Computed values

Q: What does CHGNet 0.3.0 (machine-learned potential) give for SnPb3S4 (Cmmm) (at 2 GPa)?
A: The softest optical mode frequency at q = 0 (negative if unstable) is -31.86 cm^-1.

Task: estimate the r2SCAN result for silicon dioxide (SiO2) (P3121, no. 152) (ε_biax = +3.6% in the (0001) plane, all other strains zero).
Answer: softest optical mode frequency at q = 0 (negative if unstable) 106.6 cm^-1, average high-frequency dielectric constant 2.300, directionally averaged long-wavelength refractive index 1.516 and birefringence Δn (n_e − n_o) -0.001
In experiments on unstrained SiO2 (quartz (amethyst), P3121), the size of the birefringence is 0.009 (single crystal). In experiments on unstrained SiO2 (quartz, P3121), the refractive index is 1.555 (average index). In experiments on unstrained SiO2 (α-quartz, P3121), the electronic permittivity is 2.4.

Task: estimate the PBEsol result for strontium titanium oxide (SrTiO3) (Pm-3m, no. 221) (using the SrZrO3 cell parameters).
Answer: softest optical mode frequency at q = 0 (negative if unstable) -351.4 cm^-1

Task: estimate the MACE-MPA-0 (machine-learned potential) result for CoPdCu (P3m1).
Answer: softest optical mode frequency at q = 0 (negative if unstable) 91.84 cm^-1